Al1 Ga3 In2 N6 (P3m1, No. 156) | GGA-PBEsol | energy of formation: -0.46 eV per atom
C1 Si2 Ti6 (P4/mmm, No. 123) | PET-MAD-S 1.6 (machine-learned potential) | energy of formation: -0.65 eV per atom
Ge1 O7 Sc2 Sn1 (Cm, No. 8) | HSE06 | energy of formation: -2.58 eV per atom
Ga1 O3 Sc1 (R32, No. 155) | LDA | energy of formation: -3.01 eV per atom
magnesium tetraphosphide (MgP4) (P21/c, No. 14) | r²SCAN | energy of formation: -0.40 eV per atom
MgPbF6 (Fm-3m) | PET-MAD-S 1.6 (machine-learned potential) | energy of formation: -2.76 eV per atom
Ba1 Cd1 Mg1 Pd1 (R3m, No. 160) | MACE-MPA-0 (machine-learned potential) | energy of formation: -0.43 eV per atom
Co2 Fe8 Ga1 Sn1 (I4/mmm, No. 139) | GGA-PBEsol | energy of formation: 0.02 eV per atom